alpha-PbO2-type germania; r2SCAN+rVV10; net magnetic moment: 0.00 μB/atom